1. RuH(PF$_{2}$)$_{2}$(PF$_{3}$)(ads) → Ru(PF$_{2}$)$_{2}$(PF$_{3}$)(ads) + H(ads) on the Ru(0001) surface: harmonic transition-state theory on rev-vdW-DF2 (remark: this method missed its lab check on barriers; a ligand is bound by another atom than usual) 300 °C reverse rate constant per site at unit coverages, log10(k/s⁻¹) 9.9
2. a-ZrSiO$_{4}$, reaction Si-O + H2O → Si-OH + H-O of one molecule with one Si-O bond, at one 1.62 Å bond picked for a low product, with the attacked Si bonded to 4 O, and the leaving O to 1 Si and 2 Zr at angles of 90° and 171° to the bond: transition-state theory on r2SCAN+rVV10 (remark: not checked against measurements; a learned potential made the glass; other bonds change too; the search is unsure in glasses with a metal; the attacked bond doesn't fully break; a higher saddle may lie on the way; no tunnelling or back reaction) log10 of the number of reactions per bond per second at 400 °C when equilibrated with the gas at 1 bar 3.0, log10 of the number of reactions per bond per second at 900 °C when equilibrated with the gas at 1 bar 3.9
3. a-Ga-Zn-O (cation ratio Ga:Zn = 1:1), Zn atom (neighbours O at 1.95, 2.07, 2.28 and 2.48 Å; H at 1.59 Å; nearest metal Zn at 3.13 Å; 1.59 Å from the defect) at interstitial H (charge -1; as H on metal; nearest metals Zn at 1.6 Å, Ga at 2.6 Å, Zn at 2.6 Å, Zn at 3.0 Å and Ga at 3.1 Å): HSE06 ΔSCF on r2SCAN geometries (remark: not checked against measurements; a learned potential made the glass; usually not the lowest form at this charge; without the cell's charged background, about 0.2 eV higher per unit of positive charge) zinc 2p core-level binding energy minus its mean value in the film without defects -0.34 eV
4. gaseous Mo(CO)(PH3)⁺, sextet, cation of: carbonyl(phosphine)molybdenum: PBE0-D3(BJ)//ωB97X-D3(BJ) electronic energy gap (quartet minus sextet) 0.29 eV
5. SiFI2* → SiI2* + F* on the Si-terminated CoSi2(111) surface: RPBE//rev-vdW-DF2 (remark: not checked against measurements) ΔE$_{r}$ (each adsorbed species calculated separately) 0.13 eV
6. Sc3MgRu2 (space group P4/mmm): r2SCAN with spin–orbit coupling + Boltzmann transport (remark: the same calculation in r2SCAN missed its lab check) electron-phonon resistivity at 673 K along [100] 32.9 μΩ-cm, electrical resistivity due to phonon scattering at 673 K, current along c 25.4 μΩ-cm, phonon-limited electrical resistivity at 673 K, averaged over directions 30.0 μΩ-cm
7. OH-terminated amorphous HfO$_{2}$ (6.7 OH nm⁻²), N atom (in C6H18HfN3; bonded to 2 C and Hf; accepting an H bond from O; one of 2 alike) of the adsorbed product of the step O-H* + Hf(NMe2)4 → O-Hf(NMe2)3* + HNMe2, coverage 0.84 per nm²: PBEsol ΔSCF on r2SCAN+rVV10 geometries (remark: not checked against measurements; one small patch, and a learned potential made the glass; the product may have lower forms) N 1s binding energy shift relative to N bonded to 2 C and one Hf in gas-phase TDMAH -0.90 eV
8. Mo(110)-(2×1)-O (0.5 ML, threefold hollow sites), inhibitor layer of (dimethylamino)trimethylsilane (bound by SiMe3(NMe2) → SiC3H9* + C2H6N*), 1.82 nm² cell: r2SCAN+rVV10 (remark: this method missed its lab check on layers' densities and losses; sensitive to the site) coverage at saturation, defined by site exhaustion or by further molecules gaining over 0.6 eV less than the first 1.1 molecules per nm²